DFT results

## trirhenium nonaiodide (space group P21/m), Cl substituting for I (ClI) (site 3 of 6), 1 out of 18
DD-r2SCANH results
computed largest gap near EF: 1.548 eV
computed energy of the lowest unoccupied state relative to the highest occupied state: 1.548 eV

## triclinic La2O9W2, Ba substituting for W (BaW) (5-fold site), 1 out of 4
DFT-r2SCAN results
cell length a: 7.452 Å
b-axis lattice constant: 7.820 Å
c lattice constant: 7.174 Å
avg. dopant–NN distance (5 neighbors): 2.585 Å
atomic volume change ΔΩ/Ω0: 10.10 %